{"compound": "ordered Mg0.375Cd0.625Te", "space_group": "Pm, no. 6", "system": "arsenic on the tellurium site (site 4 of 8), 1/16 substitution", "method": "r2SCAN", "substitution energy E_sub [eV]": 1.89}
{"compound": "gamma-CuTi-type TiAg", "system": "yttrium on the titanium site, 1/16 substitution", "method": "PET-OMat-S (machine-learned potential)", "substitution energy E_sub [eV]": 0.70}
{"compound": "cubic perovskite BaNbO3", "system": "germanium on the niobium site, 1/8 substitution", "method": "r²SCAN+SOC", "remark": "doubtful", "substitution energy E_sub [eV]": 4.38}
{"compound": "ZrAuGaSn", "space_group": "Pmmm", "system": "Tl substituting for Ga, 1 in 8", "method": "LDA", "remark": "doubtful: it includes the strain energy of another functional's geometry", "substitution energy E_sub [eV]": 0.94}
{"compound": "WAl12", "space_group": "Im-3, no. 204", "system": "rhodium on the tungsten site, 1/4 substitution", "method": "r2SCAN", "remark": "doubtful", "substitution energy E_sub [eV]": -1.83}
{"compound": "BaCu3InS4", "space_group": "Ama2", "system": "Zn substituting for In, 1 in 4", "method": "PBEsol", "substitution energy E_sub [eV]": -0.06}
{"compound": "IrPtSn4", "space_group": "P4/mmm, no. 123", "system": "nickel on the iridium site, 1/4 substitution", "method": "PBEsol", "substitution energy E_sub [eV]": 0.54}
{"compound": "Ge5Si", "space_group": "P2_1, no. 4", "system": "aluminum on the germanium site (site 2 of 5), 1/20 substitution", "method": "PBEsol", "substitution energy E_sub [eV]": 0.44}